compound & symmetry & case & method & remark & defect formation energy [eV] \\
\hline
Ti2CuAl & Pmmm & neutral Ti-on-Cu antisite, 32-atom cell, from the pure elements & AM05 & doubtful: it includes the strain energy of another functional's geometry & 0.42 \\
GaHfPt6 & P4/mmm & neutral hafnium monovacancy (V_Hf), pure-element reservoirs, 32-atom supercell & PET-MAD-S 1.6 (machine-learned potential) & - & 5.27 \\
PbRu2ZrO6 & R3 & neutral Zr vacancy, 40-atom cell, from the pure elements & LDA & doubtful: it includes the strain energy of another functional's geometry & 7.01 \\
AsMgRu & P4/nmm & neutral magnesium monovacancy (V_Mg), pure-element reservoirs, 24-atom supercell & PBEsol & - & 0.89 \\
CGe3Sn2 & Cm & neutral germanium monovacancy (V_Ge) (next to 1 C), pure-element reservoirs, 30-atom supercell & HSE06 & doubtful: it includes the strain energy of another functional's geometry & 0.60 \\
La2Ni2Sn & P4/mbm & neutral nickel monovacancy (V_Ni), pure-element reservoirs, 30-atom supercell & PBEsol & - & 0.40 \\
Ca6FeN5 & P63/mcm & neutral fluorine in an interstitial position (F_i), pure-element reservoirs, 24-atom supercell & MS0 & doubtful: it includes the strain energy of another functional's geometry & -4.28 \\
CuPd5Sn2 & Pbam & neutral antisite tin on the palladium sublattice (Sn_Pd) (site 2 of 3), pure-element reservoirs, 32-atom supercell & HSE06 & doubtful: it includes the strain energy of another functional's geometry & 1.34 \\
AsMnRb & P4/nmm & neutral rubidium monovacancy (V_Rb), pure-element reservoirs, 24-atom supercell & LDA & doubtful: it includes the strain energy of another functional's geometry & 1.32 \\
CMo2 & Pnnm & neutral oxygen in an interstitial position (O_i), supercell of 24 atoms, under molybdenum-rich conditions & LDA & doubtful: it includes the strain energy of another functional's geometry & -1.15 \\
GaPtRh6 & C2/m & neutral antisite gallium on the rhodium sublattice (Ga_Rh) (next to 2 Ga, 2 Pt and 8 Rh), pure-element reservoirs, 32-atom supercell & optB88-vdW & doubtful: it includes the strain energy of another functional's geometry & -0.74 \\
AlB2GaP4 & Pm & neutral phosphorus monovacancy (V_P) (site 2 of 4), pure-element reservoirs, 64-atom supercell & HSE06 & doubtful: it includes the strain energy of another functional's geometry & 4.22 \\
K3CaHP2O8 & C2/m & neutral Ca vacancy, 60-atom cell, from the pure elements & PBEsol & - & 10.02 \\
CuGa2Sc2 & P4/mbm & neutral antisite gallium on the copper sublattice (Ga_Cu), pure-element reservoirs, 30-atom supercell & r2SCAN & - & -0.79 \\
Ag4GaSn & C2/m & neutral silver self-interstitial (Ag_i), pure-element reservoirs, 24-atom supercell & r2SCAN & - & 0.79 \\
Al4Ru5Ta & P4/mmm & neutral antisite aluminum on the tantalum sublattice (Al_Ta), pure-element reservoirs, 40-atom supercell & SG4 & doubtful: it includes the strain energy of another functional's geometry & -0.38 \\
GeNaP & P3m1 & neutral krypton in an interstitial position (Kr_i), pure-element reservoirs, 72-atom supercell & PBEsol & - & 2.45 \\
CuRhScSi2 & I-4m2 & neutral antisite silicon on the rhodium sublattice (Si_Rh), pure-element reservoirs, 25-atom supercell & PBEsol & - & 1.72 \\
Cd3Hg3S4Se2 & P3m1 & neutral Se vacancy (next to 4 Hg), 36-atom cell, from the pure elements & LDA & doubtful: it includes the strain energy of another functional's geometry & 3.57 \\
Nb2W4Mo3 & P-3m1 & neutral W-on-Mo antisite (next to 8 W), 36-atom cell, from the pure elements & SOGGA & doubtful: it includes the strain energy of another functional's geometry & -0.07 \\
Cd2Te7Zn5 & R3m & neutral zinc monovacancy (V_Zn) (site 5 of 5), pure-element reservoirs, 42-atom supercell & SevenNet-l3i5+D3(BJ) (machine-learned potential) & - & 1.59 \\
Ag3AlZn3 & P63/m & neutral antisite aluminum on the zinc sublattice (Al_Zn), pure-element reservoirs, 28-atom supercell & N12 & doubtful: it includes the strain energy of another functional's geometry & 0.15 \\
Ta3W & R-3m & neutral antisite tungsten on the tantalum sublattice (W_Ta), supercell of 32 atoms, under tungsten-rich conditions & PBEsol & - & -0.22 \\
La2Pd3AuP4 & P-4m2 & neutral P-on-Pd antisite (4-fold site), 40-atom cell, from the pure elements & vdW-DF2 & doubtful: it includes the strain energy of another functional's geometry & 2.54 \\
Zr3Ge2SiN8 & Imm2 & neutral Ge vacancy, 28-atom cell, from the pure elements & HSE06 & doubtful: it includes the strain energy of another functional's geometry & 2.90 \\
AsLaSbY & R3m & neutral antimony self-interstitial (Sb_i), pure-element reservoirs, 28-atom supercell & r2SCAN & - & 2.77 \\
RhPt2Bi4 & C2/m & neutral Rh-on-Bi antisite (5-fold site), 28-atom cell, from the pure elements & HSE06 & doubtful: it includes the strain energy of another functional's geometry & 2.50 \\
Ba5InPt2 & Fmmm & neutral indium monovacancy (V_In), pure-element reservoirs, 32-atom supercell & r2SCAN+rVV10 & - & 1.73 \\
Ag2AlMo12Pt & P2/m & neutral molybdenum monovacancy (V_Mo) (next to 2 Ag, 1 Al, 10 Mo and 1 Pt), pure-element reservoirs, 32-atom supercell & HSE06 & doubtful: it includes the strain energy of another functional's geometry & 2.88 \\
KNaMg2Bi2 & P4mm & neutral Mg vacancy, 24-atom cell, from the pure elements & TPSS & doubtful: it includes the strain energy of another functional's geometry & 1.88 \\
CdMg3S6Zn2 & Cm & neutral antisite cadmium on the zinc sublattice (Cd_Zn) (site 2 of 2), pure-element reservoirs, 36-atom supercell & HSE06 & doubtful: it includes the strain energy of another functional's geometry & 0.43 \\
Ag7Al & P-1 & neutral hydrogen in an interstitial position (H_i), supercell of 24 atoms, under silver-rich conditions & SevenNet-l3i5 (machine-learned potential) & - & 0.53 \\